DFT results

crystal, case, method, remark, result
2H-MoTe2 (P63/mmc) with F on 1% of the Te sites (2.6×10²⁰ cm⁻³), "bulk layered crystal, periodic array of neutral dopants, at the undoped r2SCAN+rVV10 lattice, site symmetry m, no spin-orbit coupling", r2SCAN on r2SCAN+rVV10 geometries, "not checked against measurements; another form is close in energy, and other methods may prefer it", doping-induced valence band edge shift (aligned at the host cores) 0.002 eV; spectral weight retained by the valence band edge 98 %; proportion of the VBM wavefunction residing on F 0.1 %; exchange splitting of the valence band maximum (minority minus majority spin) 0.008 eV; dopant-induced CB edge shift (host-core reference) 0.007 eV; spectral weight PKm(k) of the conduction band edge state 96 %
rutile GeO2 (P42/mnm) with a 6.25% Mo fraction on the Ge sublattice (2.2×10²¹ cm⁻³), "periodic dopants in the neutral charge state, lattice vectors of the r2SCAN-relaxed undoped host, spin-orbit effects omitted", HSE06 on r2SCAN geometries, not checked against measurements, doping-induced valence band edge shift (aligned at the host cores) -0.021 eV; spectral weight retained by the valence band edge 99 %; proportion of the VBM wavefunction residing on Mo 0.1 %; exchange splitting of the valence band maximum (minority minus majority spin) 0.020 eV; dopant-induced CB edge shift (host-core reference) 0.282 eV; spectral weight PKm(k) of the conduction band edge state 91 %
InP (F-43m) with Ca on 3.12% of the In sites (6.1×10²⁰ cm⁻³), "periodic array of neutral dopants, at the undoped r2SCAN+rVV10 lattice, no spin-orbit coupling", TASK on r2SCAN geometries, not checked against measurements, doping-induced valence band edge shift (aligned at the host cores) 0.029 eV; spectral weight retained by the valence band edge 96 %; proportion of the VBM wavefunction residing on Ca 1.6 %; dopant-induced CB edge shift (host-core reference) 0.077 eV; spectral weight PKm(k) of the conduction band edge state 92 %; Ca contribution to the conduction band minimum 0.0 %
"Cd-doped GaAlAs2 (P-4m2, 6.25% of Al sites substituted, 6.8×10²⁰ cm⁻³)", "chemically ordered alloy, periodic neutral impurities, r2SCAN lattice of the undoped host, spin-orbit coupling neglected", TASK on r2SCAN geometries, not checked against measurements, doping-induced valence band edge shift (aligned at the host cores) 0.132 eV; spectral weight retained by the valence band edge 89 %; proportion of the VBM wavefunction residing on Cd 3.8 %; dopant-induced CB edge shift (host-core reference) 0.042 eV; spectral weight PKm(k) of the conduction band edge state 98 %; Cd contribution to the conduction band minimum 0.2 %
P-4m2 phase of InAlP2 in which magnesium substitutes for 12.5% of the aluminum atoms (1.4×10²¹ dopants per cm³), "chemically ordered alloy, periodic neutral impurities, r2SCAN lattice of the undoped host, spin-orbit coupling neglected", HSE06 on r2SCAN geometries, not checked against measurements, doping-induced valence band edge shift (aligned at the host cores) 0.086 eV; spectral weight retained by the valence band edge 97 %; proportion of the VBM wavefunction residing on Mg 0.5 %; dopant-induced CB edge shift (host-core reference) 0.074 eV; spectral weight PKm(k) of the conduction band edge state 98 %; Mg contribution to the conduction band minimum 0.7 %
ZnO (P63mc) with Nb on 1.39% of the Zn sites (5.9×10²⁰ cm⁻³), "periodic array of neutral dopants, at the undoped r2SCAN lattice, site symmetry m, no spin-orbit coupling", DFT (r2SCAN), "not checked against measurements; another form is close in energy, and other methods may prefer it", doping-induced valence band edge shift (aligned at the host cores) -0.011 eV; spectral weight retained by the valence band edge 91 %; proportion of the VBM wavefunction residing on Nb 0.0 %; exchange splitting of the valence band maximum (minority minus majority spin) 0.001 eV; dopant-induced CB edge shift (host-core reference) -0.029 eV; spectral weight PKm(k) of the conduction band edge state 98 %
cubic SrTiO3 (Pm-3m) with La at 12.5% of the Sr positions and a dopant density of 2.1 × 10²¹ /cm³, "periodic dopants in the neutral charge state, lattice vectors of the r2SCAN-relaxed undoped host, spin-orbit effects omitted", DFT (r2SCAN), not checked against measurements; forms that distort the whole host were lower, doping-induced valence band edge shift (aligned at the host cores) -0.133 eV; spectral weight retained by the valence band edge 99 %; proportion of the VBM wavefunction residing on La 0.6 %; dopant-induced CB edge shift (host-core reference) 0.096 eV; spectral weight PKm(k) of the conduction band edge state 100 %; La contribution to the conduction band minimum 0.6 %
crystalline AlP (F-43m) containing 6.25 Si_Al impurities per hundred Al sites (1.5×10²¹ cm⁻³), "periodic dopants in the neutral charge state, lattice vectors of the r2SCAN-relaxed undoped host, spin-orbit effects omitted", TASK on r2SCAN geometries, not checked against measurements, doping-induced valence band edge shift (aligned at the host cores) -0.057 eV; spectral weight retained by the valence band edge 98 %; proportion of the VBM wavefunction residing on Si 0.7 %; dopant-induced CB edge shift (host-core reference) -0.161 eV; spectral weight PKm(k) of the conduction band edge state 98 %; Si contribution to the conduction band minimum 6.8 %
In2O3 (Ia-3) with B on 6.25% of the In sites (1.9×10²¹ cm⁻³), "periodic array of neutral dopants, site beside 6 O, at the undoped r2SCAN lattice, site symmetry 1, no spin-orbit coupling", LAK on r2SCAN geometries, "not checked against measurements; another form is close in energy, and other methods may prefer it", doping-induced valence band edge shift (aligned at the host cores) 0.061 eV; spectral weight retained by the valence band edge 50 %; proportion of the VBM wavefunction residing on B 0.0 %; dopant-induced CB edge shift (host-core reference) 0.063 eV; spectral weight PKm(k) of the conduction band edge state 90 %; B contribution to the conduction band minimum 0.6 %
CdTe (F-43m) with Cu on 6.25% of the Cd sites (9.0×10²⁰ cm⁻³), "periodic array of neutral dopants, at the undoped r2SCAN+rVV10 lattice, no spin-orbit coupling", LAK on r2SCAN geometries, not checked against measurements, doping-induced valence band edge shift (aligned at the host cores) 0.197 eV; spectral weight retained by the valence band edge 85 %; proportion of the VBM wavefunction residing on Cu 17 %; dopant-induced CB edge shift (host-core reference) 0.034 eV; spectral weight PKm(k) of the conduction band edge state 100 %; Cu contribution to the conduction band minimum 2.0 %
"substitutionally Ta-doped HfS2 (P-3m1, 4.17% of Hf sites, 6.2×10²⁰ cm⁻³)", "3D bulk layered phase, charge-neutral ordered dopants, undoped r2SCAN+rVV10 cell, -3m dopant site, no spin-orbit", LAK on r2SCAN+rVV10 geometries, "not checked against measurements; another form is close in energy, and other methods may prefer it", doping-induced valence band edge shift (aligned at the host cores) -0.006 eV; spectral weight retained by the valence band edge 100 %; proportion of the VBM wavefunction residing on Ta 0.1 %; exchange splitting of the valence band maximum (minority minus majority spin) 0.003 eV; dopant-induced CB edge shift (host-core reference) -0.042 eV; spectral weight PKm(k) of the conduction band edge state 70 %
α-Ga2O3 (R-3c) with Sb on 3.12% of the Ga sites (1.3×10²¹ cm⁻³), "periodic array of neutral dopants, at the undoped r2SCAN lattice, no spin-orbit coupling", TASK on r2SCAN geometries, not checked against measurements, doping-induced valence band edge shift (aligned at the host cores) -0.011 eV; spectral weight retained by the valence band edge 95 %; proportion of the VBM wavefunction residing on Sb 0.6 %
Zn2SnO4 (P4122) with Hf on 6.25% of the Sn sites (7.7×10²⁰ cm⁻³), "periodic array of neutral dopants, at the undoped r2SCAN lattice, no spin-orbit coupling", DFT (r2SCAN), not checked against measurements, doping-induced valence band edge shift (aligned at the host cores) -0.005 eV; spectral weight retained by the valence band edge 99 %; proportion of the VBM wavefunction residing on Hf 0.1 %; dopant-induced CB edge shift (host-core reference) 0.074 eV; spectral weight PKm(k) of the conduction band edge state 98 %; Hf contribution to the conduction band minimum 0.5 %
"C-doped InAlP2 (P-4m2, 3.12% of In sites substituted, 3.4×10²⁰ cm⁻³)", "ordered alloy, charge-neutral dopants repeated periodically, cell at the pristine-host r2SCAN lattice, dopant site symmetry m (Cs), spin-orbit omitted", DFT (r2SCAN), "not checked against measurements; another form is close in energy, and other methods may prefer it", doping-induced valence band edge shift (aligned at the host cores) 0.024 eV; spectral weight retained by the valence band edge 75 %; proportion of the VBM wavefunction residing on C 0.6 %; exchange splitting of the valence band maximum (minority minus majority spin) 0.025 eV; dopant-induced CB edge shift (host-core reference) 0.047 eV; spectral weight PKm(k) of the conduction band edge state 79 %
"S-doped 4H-SiC (P6₃mc, 3.0×10²¹ cm⁻³, 6.25% of Si sites substituted)", "ordered array of neutral impurities on quasi-cubic (k) sites, 4 nearest-neighbor C, pure host's r2SCAN lattice, local symmetry C1h, spin-orbit coupling neglected", DFT (r2SCAN), not checked against measurements, doping-induced valence band edge shift (aligned at the host cores) 0.015 eV; spectral weight retained by the valence band edge 82 %; proportion of the VBM wavefunction residing on S 3.6 %; dopant-induced CB edge shift (host-core reference) -0.048 eV; spectral weight PKm(k) of the conduction band edge state 88 %; S contribution to the conduction band minimum 10 %
CdTe (F-43m) with Cl on 6.25% of the Te sites (9.0×10²⁰ cm⁻³), "periodic array of neutral dopants, at the undoped r2SCAN+rVV10 lattice, no spin-orbit coupling", TASK on r2SCAN geometries, not checked against measurements, doping-induced valence band edge shift (aligned at the host cores) -0.123 eV; spectral weight retained by the valence band edge 90 %; proportion of the VBM wavefunction residing on Cl 0.6 %; dopant-induced CB edge shift (host-core reference) -0.278 eV; spectral weight PKm(k) of the conduction band edge state 94 %; Cl contribution to the conduction band minimum 2.0 %